Relaxed structures from a DFT study of In on Hf's site near the interface of amorphous HfO2 on amorphous InGaZn4O7

They can include metastable forms and reference structures, such as a clean host or a free molecule. Learned potentials proposed many of the starting structures, and made any amorphous part.

A periodic cell (Ga11Hf39In12O157Zn44, net moment 1 μB), relaxed in HSE06:
263
Lattice="11 0 0 0 11 0 0 0 26.5684" pbc="T T T"
O 3.096 6.521 0.475
O 0.002 7.048 0.686
In 1.552 2.643 0.834
O 6.534 8.919 0.835
Zn 10.994 10.963 0.894
O 9.69 9.519 1.009
Zn 7.407 7.182 1.119
Zn 2.814 8.375 1.112
O 1.844 10.039 1.054
O 6.183 5.644 1.247
O 1.469 4.604 1.389
O 5.301 0.032 1.54
Zn 5.942 1.893 1.456
In 7.865 10.464 1.559
Zn 3.349 0.155 1.88
Zn 4.376 5.99 1.867
O 10.857 1.689 1.974
Zn 10.163 7.928 2.244
O 7.795 1.429 2.289
O 2.632 1.886 2.45
Zn 5.461 9.227 2.545
O 5.349 3.343 2.588
O 4.133 7.884 2.629
Ga 9.271 2.377 2.744
O 8.852 4.141 2.689
Zn 6.886 4.456 2.679
O 8.405 7.269 2.822
Zn 1.45 5.229 3.176
O 3.443 5.513 3.585
O 7.033 9.934 3.556
Zn 0.967 1.864 3.679
In 3.699 3.259 3.735
O 0.086 6.49 3.719
O 3.963 10.545 3.852
O 10.282 9.151 3.976
In 9.002 5.706 4.146
Zn 5.734 0.258 4.34
O 1.689 3.574 4.377
Ga 3.69 7.211 4.364
O 9.942 1.866 4.473
Zn 8.206 8.685 4.47
O 7.034 4.896 4.61
O 2.193 8.359 4.605
Zn 10.129 10.939 4.711
Ga 0.413 7.923 4.831
O 4.958 2.088 5.022
O 1.291 0.338 5.063
Ga 2.754 10.075 5.105
Zn 6.316 3.379 5.49
O 5.054 7.484 5.538
O 8.22 7.185 5.698
Zn 0.952 4.638 5.909
O 9.958 4.924 5.868
Zn 6.448 6.173 6.043
Zn 9.517 3.023 6.084
O 8.879 10.417 6.1
O 6.004 10.87 6.314
O 2.19 5.974 6.478
Ga 1.168 1.327 6.649
O 0.01 7.899 6.605
O 7.725 2.413 6.718
Zn 5.337 9.005 6.737
Zn 4.635 1.274 6.758
O 3.38 9.674 6.814
Ga 7.654 0.505 6.93
O 0.4 2.948 6.916
O 5.343 4.559 6.893
In 9.41 6.531 7.337
O 2.821 1.19 7.433
Zn 10.132 9.544 7.363
Zn 3.645 5.234 7.505
O 0.131 0.235 7.711
Zn 1.797 7.44 7.724
O 7.634 5.482 8.035
O 6.306 8.313 8.329
In 6.564 3.643 8.424
Ga 2.661 10.425 8.44
O 5.241 2.005 8.48
O 7.676 0.228 8.735
Zn 0.638 3.867 8.713
O 10.694 5.574 8.729
O 9.365 8.374 8.762
O 1.477 9.028 8.825
O 2.597 4.098 8.945
O 3.482 6.844 8.902
Zn 3.307 2.307 9.212
Ga 0.25 0.885 9.442
Zn 4.617 8.319 9.454
Zn 5.736 0.519 9.608
In 6.73 6.426 9.629
O 4.192 10.22 9.578
O 2.042 0.7 9.832
O 10.706 2.556 9.814
In 7.679 9.314 9.803
O 5.364 4.849 10.048
In 10.931 8.925 10.29
O 7.371 3.07 10.4
O 10.11 10.855 10.395
Zn 8.265 1.304 10.45
In 3.323 5.453 10.478
Ga 10.273 5.891 10.467
O 6.06 7.966 10.847
O 8.429 6.079 10.887
O 4.078 2.034 11.033
O 0.512 7.107 11.051
O 6.898 10.954 11.087
Zn 5.579 3.285 11.364
O 8.93 8.847 11.49
In 3.336 10.932 11.522
Zn 8.428 4.215 11.625
O 10.426 4.513 11.7
Zn 10.763 2.578 11.779
O 1.599 9.758 11.918
O 2.303 4.55 12.085
O 3.719 6.872 12.081
Zn 2.047 7.905 12.154
O 9.085 1.549 12.327
Zn 9.425 10.574 12.277
Zn 2.751 2.614 12.407
Zn 8.318 7.357 12.54
Ga 5.167 7.921 12.581
O 4.732 9.712 12.575
O 1.022 1.768 12.972
Zn 6.395 10.753 12.955
Zn 0.558 5.394 13.075
O 5.141 3.966 13.162
O 3.733 0.904 13.45
O 6.561 7.013 13.41
O 8.171 4.044 13.546
Zn 3.475 5.055 13.623
Zn 1.053 10.804 13.692
O 6.549 1.582 13.804
O 1.397 7.068 13.766
Ga 8.283 2.219 13.915
Zn 6.482 5.063 13.942
O 9.564 6.602 13.856
O 10.218 9.917 13.916
O 7.215 9.585 14.307
O 2.94 3.15 14.407
Zn 10.745 8.052 14.362
O 10.93 4.193 14.61
Zn 4.075 10.231 14.595
Hf 4.809 2.211 14.677
O 4.543 8.181 14.706
O 2.191 9.673 14.867
Hf 1.12 2.612 14.986
O 9.338 1.487 15.235
Hf 9.255 5.17 15.287
O 3.117 5.717 15.428
Hf 2.599 7.674 15.392
Hf 8.797 10.272 15.443
Hf 6.55 7.832 15.526
O 0.993 0.786 15.627
O 7.26 5.854 15.575
O 4.769 0.667 16.022
O 5.091 3.736 16.039
O 8.498 8.301 16.129
O 8.166 3.684 16.217
O 0.675 7.889 16.158
O 7.551 0.424 16.574
O 10.287 9.921 16.727
O 1.82 3.239 16.802
Hf 1.337 10.19 16.882
O 9.752 5.948 17.041
O 5.431 6.597 16.999
O 5.901 9.104 17.021
Hf 3.362 4.587 17.101
O 2.956 8.749 17.132
Hf 8.716 2.033 17.309
Hf 6.617 4.729 17.35
Hf 10.167 7.915 17.524
Hf 5.844 0.066 17.651
O 1.954 0.608 18.122
O 10.25 3.431 18.08
Hf 4.496 7.935 18.158
O 2.971 6.215 18.275
O 10.151 0.965 18.376
O 7.304 2.971 18.41
O 4.901 4.32 18.447
Hf 0.927 2.224 18.517
O 7.688 5.85 18.734
O 0.538 9.177 18.686
O 8.819 8.634 18.946
O 7.498 0.431 19.021
O 4.702 9.91 18.972
Hf 9.571 5.075 19.138
O 0.159 6.55 19.08
O 5.094 1.527 19.167
O 2.344 3.786 19.153
Hf 9.25 10.594 19.656
O 5.593 7.443 19.843
Hf 4.256 3.267 20.02
Hf 1.802 5.671 19.994
Hf 7.631 7.616 20.263
Hf 7.242 2.094 20.416
Hf 4.417 0.074 20.549
O 0.73 1.948 20.535
O 8.704 3.655 20.49
Hf 1.134 8.949 20.522
O 2.733 7.576 20.57
O 10.99 4.616 20.708
O 2.455 10.422 20.836
O 8.988 1.167 20.947
O 9.011 6.385 20.888
O 5.926 3.585 21.084
O 3.503 4.872 21.127
O 8.038 9.501 21.15
O 10.718 10.275 21.122
O 3.449 1.772 21.227
O 6.164 0.619 21.468
Hf 10.152 2.739 21.529
Hf 4.577 7.563 21.639
O 4.841 9.535 21.832
O 0.121 7.778 21.923
Hf 1.769 0.907 22.066
O 6.664 7.735 22.245
O 1.479 5.801 22.28
Hf 10.256 5.862 22.394
O 4.938 5.704 22.54
Hf 6.701 10.017 22.615
O 7.612 2.573 22.731
O 1.748 2.985 22.93
O 10.912 1.179 23.019
Hf 6.537 4.198 23.033
Hf 2.953 4.532 23.09
Hf 10.123 10.134 23.136
O 10.286 3.925 23.197
O 1.304 9.675 23.19
O 8.194 5.603 23.332
O 3.517 7.81 23.35
O 8.31 0.001 23.495
Hf 1.528 7.594 23.474
O 4.682 3.471 23.672
O 9.137 8.447 23.835
O 2.649 0.72 23.918
Hf 7.443 7.307 24.251
O 5.676 0.66 24.366
O 10.885 6.565 24.412
O 6.325 9.035 24.492
Hf 0.485 2.52 24.592
O 2.511 5.79 24.622
Hf 7.715 1.557 24.656
Zn 9.19 4.215 24.927
O 5.875 6.071 24.911
Hf 4.079 1.974 24.957
O 7.3 3.674 24.991
O 9.529 2.117 25.132
O 10.73 10.09 25.109
In 4.136 7.11 25.243
O 1.428 8.236 25.433
Hf 2.02 10.324 25.36
O 2.411 3.113 25.482
Hf 10.202 8.22 25.723
O 0.005 4.17 25.772
O 8.432 7.177 26.012
O 3.883 9.014 25.971
Hf 5.538 10.307 26.014
O 0.952 1.065 26.083
O 3.68 0.419 26.202
Zn 6.03 4.49 26.241
O 7.348 0.375 26.291
Hf 1.19 5.759 26.294
O 5.222 2.741 26.414

A periodic cell (Ga11Hf39In12O157Zn44, charge -1), relaxed in HSE06:
263
Lattice="11 0 0 0 11 0 0 0 26.5684" pbc="T T T"
O 3.103 6.547 0.465
O 0.043 7.076 0.686
O 6.546 8.94 0.825
In 1.547 2.655 0.857
Zn 10.994 10.987 0.874
O 9.702 9.54 1.016
Zn 7.399 7.19 1.107
Zn 2.797 8.394 1.08
O 1.84 10.064 1.057
O 6.205 5.645 1.337
Zn 5.964 1.911 1.449
O 1.457 4.624 1.387
O 5.317 0.052 1.54
In 7.872 10.484 1.536
Zn 4.383 6.032 1.849
Zn 3.36 0.179 1.857
O 10.868 1.698 1.99
Zn 10.171 7.937 2.23
O 7.815 1.436 2.29
O 2.639 1.899 2.465
Zn 5.468 9.246 2.524
O 4.133 7.91 2.623
O 5.411 3.291 2.682
O 8.875 4.148 2.711
Zn 6.904 4.456 2.721
Ga 9.284 2.385 2.754
O 8.418 7.278 2.824
Zn 1.461 5.242 3.169
O 3.455 5.523 3.576
O 7.037 9.946 3.553
Zn 0.978 1.867 3.691
In 3.706 3.266 3.742
O 0.095 6.492 3.732
O 3.966 10.552 3.849
O 10.29 9.156 3.979
In 9.017 5.718 4.152
Zn 5.734 0.264 4.338
Ga 3.707 7.225 4.348
O 1.694 3.585 4.38
Zn 8.202 8.677 4.442
O 9.946 1.867 4.485
O 2.202 8.359 4.617
O 7.064 4.886 4.653
Zn 10.122 10.94 4.708
Ga 0.419 7.93 4.834
O 1.297 0.34 5.069
O 4.935 2.076 5.055
Ga 2.761 10.08 5.102
Zn 6.298 3.368 5.484
O 5.061 7.479 5.54
O 8.226 7.196 5.7
Zn 0.946 4.634 5.907
O 9.959 4.925 5.879
Zn 9.507 3.026 6.086
Zn 6.457 6.168 6.059
O 8.888 10.428 6.112
O 6.01 10.86 6.317
O 2.179 5.96 6.497
O 0.013 7.898 6.609
Ga 1.164 1.32 6.657
O 7.72 2.41 6.731
Zn 5.342 9 6.736
Zn 4.627 1.246 6.774
O 3.389 9.686 6.814
Ga 7.653 0.501 6.94
O 0.394 2.94 6.917
O 5.335 4.55 6.898
In 9.408 6.531 7.34
Zn 10.128 9.537 7.366
O 2.812 1.187 7.453
Zn 3.64 5.222 7.507
O 0.143 0.217 7.722
Zn 1.789 7.425 7.732
O 7.625 5.481 8.03
O 6.303 8.305 8.332
In 6.562 3.63 8.419
Ga 2.654 10.415 8.444
O 5.24 1.99 8.487
O 7.674 0.215 8.743
Zn 0.631 3.856 8.712
O 10.686 5.562 8.73
O 9.365 8.364 8.765
O 1.48 9.011 8.831
O 2.59 4.082 8.947
O 3.482 6.832 8.905
Zn 3.304 2.295 9.216
Ga 0.247 0.87 9.452
Zn 4.613 8.308 9.461
Zn 5.726 0.509 9.624
In 6.722 6.411 9.634
O 4.186 10.207 9.582
O 2.036 0.681 9.847
O 10.692 2.541 9.805
In 7.674 9.299 9.807
O 5.359 4.833 10.047
In 10.935 8.912 10.303
O 7.366 3.056 10.396
O 10.106 10.839 10.403
Zn 8.256 1.288 10.457
In 3.318 5.439 10.477
Ga 10.263 5.875 10.468
O 8.421 6.063 10.887
O 6.053 7.948 10.851
O 4.08 2.013 11.031
O 0.504 7.086 11.054
O 6.891 10.935 11.093
Zn 5.575 3.27 11.364
O 8.924 8.827 11.49
In 3.325 10.903 11.528
Zn 8.415 4.2 11.629
O 10.412 4.492 11.694
Zn 10.741 2.559 11.772
O 1.587 9.72 11.909
O 2.287 4.528 12.067
O 3.714 6.849 12.079
Zn 2.04 7.871 12.174
O 9.067 1.529 12.335
Zn 9.41 10.556 12.285
Zn 2.735 2.591 12.383
Zn 8.316 7.341 12.55
Ga 5.16 7.894 12.596
O 4.727 9.684 12.57
O 1.013 1.723 12.926
Zn 6.384 10.732 12.963
Zn 0.533 5.373 13.082
O 5.126 3.945 13.158
O 3.72 0.863 13.443
O 6.562 6.987 13.409
O 8.147 4.018 13.542
Zn 3.45 5.019 13.616
Zn 1.049 10.75 13.684
O 6.534 1.564 13.804
O 1.393 7.029 13.779
Ga 8.269 2.196 13.935
Zn 6.46 5.042 13.947
O 9.563 6.568 13.854
O 10.208 9.877 13.912
O 7.215 9.566 14.302
O 2.912 3.109 14.371
Zn 10.742 8.016 14.381
O 10.897 4.146 14.581
Zn 4.068 10.195 14.598
Hf 4.785 2.184 14.67
O 4.545 8.144 14.698
O 2.195 9.61 14.848
Hf 1.083 2.555 14.944
O 9.349 1.464 15.236
Hf 9.235 5.128 15.285
O 3.108 5.672 15.415
Hf 2.606 7.629 15.419
Hf 8.796 10.25 15.447
Hf 6.544 7.814 15.54
O 1 0.72 15.574
O 7.246 5.828 15.575
O 4.751 0.637 16.015
O 5.062 3.697 16.033
O 8.494 8.279 16.123
O 8.136 3.642 16.21
O 0.681 7.86 16.168
O 7.532 0.411 16.55
O 1.775 3.186 16.735
O 10.291 9.89 16.721
Hf 1.342 10.157 16.873
O 9.744 5.922 17.016
O 5.436 6.599 17.007
O 5.898 9.091 17.026
Hf 3.33 4.53 17.091
O 2.971 8.74 17.131
Hf 8.681 2.005 17.345
Hf 6.605 4.725 17.36
Hf 10.17 7.887 17.533
Hf 5.832 0.059 17.65
O 1.95 0.591 18.09
O 10.229 3.411 18.083
O 2.953 6.203 18.221
Hf 4.494 7.915 18.19
O 10.16 0.945 18.352
O 7.301 3.009 18.438
O 4.886 4.319 18.429
Hf 0.921 2.21 18.486
O 7.694 5.86 18.722
O 0.557 9.161 18.686
O 8.823 8.643 18.929
O 7.532 0.495 18.984
O 2.337 3.763 19.021
O 0.123 6.547 19.048
O 4.715 9.891 18.976
O 5.077 1.501 19.141
Hf 9.568 5.067 19.131
Hf 9.264 10.598 19.658
O 5.611 7.412 19.858
Hf 4.228 3.259 20.001
Hf 1.814 5.662 19.955
Hf 7.646 7.621 20.257
Hf 7.247 2.124 20.449
O 0.764 1.964 20.521
O 8.714 3.677 20.502
O 2.758 7.562 20.538
Hf 1.168 8.963 20.523
Hf 4.435 0.054 20.559
O 0.014 4.623 20.683
O 9.01 1.189 20.936
O 9.021 6.388 20.892
O 2.468 10.442 20.853
O 3.363 4.793 21.035
O 5.894 3.608 21.062
O 8.046 9.522 21.106
O 10.722 10.282 21.114
O 3.482 1.768 21.234
O 6.183 0.622 21.459
Hf 10.183 2.756 21.511
Hf 4.638 7.477 21.695
O 4.884 9.51 21.813
O 0.133 7.813 21.915
Hf 1.805 0.946 22.09
O 6.731 7.765 22.247
O 1.474 5.843 22.282
Hf 10.286 5.889 22.388
Hf 6.725 10.002 22.586
O 7.584 2.607 22.7
O 4.999 5.765 22.671
O 10.936 1.224 23.013
O 1.812 3.02 22.967
Hf 6.474 4.263 23.011
Hf 3.033 4.612 23.018
Hf 10.138 10.178 23.143
O 10.312 3.953 23.172
O 1.301 9.725 23.197
O 3.505 7.886 23.336
O 8.205 5.631 23.382
O 8.312 0.035 23.47
Hf 1.535 7.631 23.47
O 4.68 3.48 23.686
O 9.152 8.495 23.85
O 2.683 0.74 23.935
Hf 7.448 7.337 24.291
O 5.654 0.736 24.407
O 10.898 6.601 24.409
O 6.336 9.086 24.48
Hf 7.7 1.603 24.611
Hf 0.486 2.594 24.589
O 2.53 5.829 24.6
Zn 9.149 4.264 24.876
Hf 4.056 2.039 25
O 7.247 3.701 24.971
O 9.514 2.174 25.093
O 10.739 10.134 25.122
O 5.949 6.221 25.171
In 4.145 7.151 25.213
O 1.44 8.277 25.429
Hf 2.023 10.363 25.36
O 2.385 3.165 25.541
Hf 10.229 8.252 25.721
O 10.969 4.225 25.756
O 8.477 7.22 26.036
O 3.883 9.061 25.957
Hf 5.539 10.353 26
O 0.94 1.107 26.077
O 3.669 0.467 26.238
O 7.352 0.419 26.28
Zn 6.038 4.537 26.273
Hf 1.204 5.769 26.272
O 5.175 2.818 26.476

A periodic cell (Ga11Hf39In12O157Zn44, charge -1), relaxed in HSE06:
263
Lattice="11 0 0 0 11 0 0 0 26.5684" pbc="T T T"
O 4.434 8.641 0.105
O 10.917 7.125 0.561
O 2.877 6.478 0.723
In 1.474 2.542 0.853
O 6.818 9.003 0.894
O 9.734 9.527 0.903
Zn 7.332 7.124 1.091
Zn 0.172 10.818 1.054
Zn 2.836 8.405 1.247
O 6.155 5.574 1.321
Zn 5.898 1.817 1.415
O 5.163 0.005 1.507
O 1.249 4.485 1.487
O 1.866 9.999 1.511
In 8.004 10.552 1.548
Zn 4.385 6.062 1.918
O 10.864 1.608 2.033
Zn 3.327 0.085 2.174
Zn 10.168 7.945 2.192
O 7.816 1.462 2.286
Zn 5.558 9.198 2.429
O 2.624 1.895 2.486
O 5.393 3.24 2.609
O 8.873 4.14 2.704
Zn 6.892 4.402 2.709
Ga 9.301 2.384 2.767
O 8.426 7.252 2.789
O 4.275 7.866 2.814
Zn 1.497 5.219 3.212
O 7.061 9.982 3.567
Zn 0.987 1.874 3.726
In 3.729 3.246 3.746
O 3.462 5.487 3.65
O 0.111 6.512 3.696
O 10.272 9.174 3.947
O 3.978 10.601 4.028
In 9.031 5.713 4.133
Zn 5.779 0.23 4.397
Zn 8.195 8.654 4.384
O 9.949 1.891 4.505
O 1.727 3.557 4.451
Ga 3.729 7.182 4.47
O 7.066 4.898 4.639
O 2.213 8.347 4.663
Zn 10.127 10.951 4.723
Ga 0.415 7.951 4.805
O 1.274 0.326 5.116
O 4.993 2.096 5.06
Ga 2.736 10.058 5.196
Zn 6.333 3.39 5.508
O 8.252 7.209 5.678
O 5.042 7.429 5.713
Zn 0.984 4.656 5.936
O 9.989 4.954 5.876
Zn 9.531 3.056 6.102
Zn 6.502 6.166 6.093
O 8.915 10.482 6.151
O 6.019 10.877 6.39
O 2.214 6.006 6.5
O 0.031 7.943 6.594
Ga 1.178 1.349 6.677
Zn 4.651 1.304 6.783
O 7.743 2.448 6.765
Zn 5.348 9.018 6.789
O 5.347 4.545 6.922
O 3.352 9.621 6.902
Ga 7.673 0.54 6.97
O 0.407 2.968 6.953
In 9.437 6.571 7.329
Zn 10.154 9.575 7.378
O 2.838 1.191 7.455
Zn 3.675 5.28 7.52
Zn 1.861 7.529 7.69
O 0.176 0.246 7.761
O 7.623 5.543 8.019
In 6.574 3.674 8.442
O 6.332 8.36 8.389
O 5.248 2.03 8.514
Ga 2.655 10.455 8.489
Zn 0.642 3.902 8.734
O 10.672 5.591 8.746
O 7.698 0.272 8.776
O 9.384 8.402 8.776
O 3.508 6.884 8.922
O 1.49 9.044 8.879
O 2.6 4.131 8.967
Zn 3.322 2.345 9.23
Ga 0.258 0.922 9.478
Zn 4.623 8.361 9.505
Zn 5.737 0.546 9.638
In 6.728 6.47 9.638
O 4.192 10.257 9.624
O 10.698 2.591 9.83
In 7.695 9.351 9.825
O 2.051 0.748 9.871
O 5.365 4.894 10.063
In 10.934 8.947 10.31
O 7.372 3.125 10.417
O 10.123 10.877 10.416
Zn 8.258 1.357 10.456
In 3.32 5.495 10.491
Ga 10.263 5.931 10.478
O 8.421 6.125 10.9
O 6.058 7.991 10.892
O 4.085 2.083 11.059
O 0.503 7.133 11.092
O 6.903 10.989 11.113
Zn 5.579 3.342 11.384
O 8.926 8.873 11.507
In 3.331 10.976 11.555
Zn 8.418 4.273 11.651
O 10.416 4.56 11.721
Zn 10.76 2.633 11.789
O 1.596 9.799 11.95
O 2.295 4.601 12.101
O 3.711 6.907 12.106
Zn 2.05 7.95 12.187
O 9.078 1.602 12.317
Zn 9.414 10.62 12.268
Zn 2.751 2.67 12.411
Zn 8.299 7.394 12.569
Ga 5.161 7.951 12.613
O 4.716 9.741 12.603
O 1.023 1.829 12.972
Zn 6.371 10.79 12.966
Zn 0.544 5.456 13.089
O 5.142 4.016 13.181
O 6.546 7.032 13.446
O 3.725 0.938 13.47
O 8.171 4.101 13.57
Zn 3.477 5.111 13.638
Zn 1.046 10.854 13.706
O 6.54 1.626 13.798
O 1.39 7.12 13.797
Ga 8.271 2.275 13.893
O 9.556 6.656 13.892
O 10.202 9.968 13.899
Zn 6.482 5.088 14
O 7.181 9.6 14.298
O 2.948 3.195 14.408
Zn 10.744 8.117 14.366
O 10.921 4.258 14.635
Zn 4.072 10.266 14.629
Hf 4.804 2.244 14.692
O 4.52 8.208 14.732
O 2.186 9.715 14.899
Hf 1.126 2.682 14.985
O 9.317 1.533 15.206
Hf 9.274 5.251 15.357
O 3.106 5.755 15.447
Hf 2.582 7.711 15.444
Hf 8.751 10.323 15.406
O 0.984 0.846 15.593
O 7.269 5.898 15.628
Hf 6.517 7.854 15.553
O 4.766 0.701 16.031
O 5.101 3.775 16.046
O 8.479 8.347 16.127
O 8.186 3.755 16.237
O 0.655 7.941 16.177
O 7.532 0.475 16.547
O 10.261 9.987 16.647
O 1.815 3.308 16.799
Hf 1.316 10.277 16.879
O 5.395 6.598 17.021
O 5.874 9.124 17.018
Hf 3.375 4.623 17.131
O 9.821 6.025 17.12
O 2.911 8.79 17.192
Hf 8.721 2.074 17.256
Hf 6.601 4.731 17.392
Hf 10.122 8.024 17.503
Hf 5.848 0.092 17.68
O 1.943 0.707 18.079
O 10.243 3.513 18.06
Hf 4.475 7.942 18.199
O 10.163 1.035 18.296
O 2.965 6.236 18.281
O 7.244 2.897 18.351
Hf 0.904 2.311 18.514
O 4.884 4.286 18.499
O 7.694 5.831 18.742
O 0.36 9.384 18.664
O 8.758 8.687 18.92
O 7.515 0.339 19.001
O 4.733 9.901 18.974
O 5.087 1.504 19.203
O 2.325 3.815 19.178
Hf 9.571 5.115 19.19
O 0.261 6.834 19.285
Hf 9.362 10.622 19.588
O 5.656 7.45 19.817
Hf 4.188 3.247 20.094
Hf 1.84 5.685 20.064
Hf 7.216 2.02 20.347
Hf 7.673 7.698 20.296
O 8.662 3.656 20.384
Hf 1.095 8.796 20.401
O 0.645 2.014 20.515
O 2.776 7.582 20.545
O 2.408 10.326 20.598
Hf 4.366 10.994 20.566
O 10.959 4.673 20.716
O 8.998 1.149 20.848
O 8.999 6.416 20.93
O 5.888 3.434 21.115
O 10.889 10.363 21.06
O 3.338 1.685 21.182
O 3.544 4.992 21.163
O 8.362 9.534 21.276
O 6.169 0.539 21.419
Hf 10.032 2.763 21.57
Hf 4.7 7.408 21.654
Hf 1.588 0.743 21.856
O 4.73 9.468 21.894
O 6.723 8.005 22.148
O 10.985 8 22.068
O 1.392 5.96 22.283
Hf 10.223 5.923 22.474
O 7.833 2.561 22.647
O 5.752 5.898 22.557
Hf 6.626 10.053 22.701
O 10.855 1.191 22.94
Hf 9.913 9.873 22.863
O 1.739 3.274 22.965
Hf 6.533 4.107 22.99
O 1.614 9.732 23.033
Hf 2.948 4.716 23.129
O 10.305 3.973 23.192
O 3.54 7.267 23.285
O 8.276 5.508 23.438
Hf 1.552 7.701 23.507
O 8.305 10.909 23.535
O 4.613 3.52 23.634
O 2.369 1.012 23.784
O 8.88 8.274 23.762
Hf 7.122 7.104 24.094
O 5.735 0.637 24.218
Hf 0.554 2.495 24.497
O 10.942 6.731 24.481
O 6.164 8.959 24.479
Hf 7.763 1.521 24.636
O 2.394 5.693 24.818
O 10.755 9.733 24.764
Hf 4.067 1.908 24.851
Zn 9.15 4.149 24.891
O 7.201 3.572 24.965
Hf 1.843 10.445 25.011
O 9.554 2.113 25.087
O 5.699 6.054 25.176
O 2.082 8.436 25.328
In 3.95 7.108 25.438
O 2.406 2.922 25.604
Hf 9.864 8.125 25.642
O 3.673 0.05 25.744
O 10.995 4.118 25.744
O 8.201 7.051 25.907
Hf 5.563 10.187 26.036
O 0.829 0.91 26.059
O 7.291 0.417 26.3
Zn 5.917 4.418 26.251
O 5.11 2.632 26.378
Hf 1.091 5.675 26.415
